First-principles data

r2SCAN+rVV10 gives the (010) surface of RbAuS3 (C2/c) a valence band maximum below the vacuum level of 4.70 eV. r2SCAN0 gives Mg(BrO3)2·H2O (No. 14) a high-frequency dielectric constant of 2.38, a lowest Γ-point optical vibrational wavenumber of 37 cm⁻¹ and a highest zone-centre vibrational frequency including the LO shift of 3766 cm⁻¹. r2SCAN gives Na2US3 (sodium uranium sulfide) (No. 12) a ΔH_f of -1.72 eV per atom. r2SCAN+rVV10 gives LiCa3Te4 (lithium calcium telluride) (No. 221) a maximum local magnetic moment of 0.17 Bohr magnetons, a spontaneous magnetization of 0.04 T, a magnitude of the spin polarisation of the Fermi-level density of states of 52 % and a FM stabilisation energy against the most favourable competing order of 4 meV per magnetic atom.